MACE-MPA-0 (machine-learned potential) run on B2PN, sheet (remark: doubtful: the cell and its end members may not have kept one structure) finished: ΔE_mix vs. isostructural 2D BN and 2D BP = 428.0 meV atom⁻¹
PBEsol run on B3P2N, two-dimensional crystal (remark: doubtful: the cell and its end members may not have kept one structure) finished: ΔE_mix vs. isostructural 2D BN and 2D BP = 151.2 meV atom⁻¹
PBE run on B4PN3, sheet (remark: doubtful: the cell and its end members may not have kept one structure) finished: ΔE_mix vs. isostructural 2D BN and 2D BP = 371.9 meV atom⁻¹
PBEsol run on B3PN2, two-dimensional crystal (remark: doubtful: the cell and its end members may not have kept one structure) finished: ΔE_mix vs. isostructural 2D BN and 2D BP = 265.3 meV atom⁻¹
MACE-MPA-0+D3(BJ) (machine-learned potential) run on B6PN5, two-dimensional crystal (remark: doubtful: the cell and its end members may not have kept one structure) finished: ΔE_mix vs. isostructural 2D BN and 2D BP = 290.2 meV atom⁻¹